{"formula": "H interstitial in low-density amorphous InGaZnO4 (4.75 g/cm³)", "case": "168-atom model no. 8, EF = E_CBM, chemical potential from ½H2", "xc": "DFT (r2SCAN)", "remark": "a learned potential made the glass; not checked against measurements", "E_f at the most stable site (q = +1) [eV]": -1.44, "formation energy at the most stable site in charge state -1 (hydride only at charge -1) [eV]": 0.35}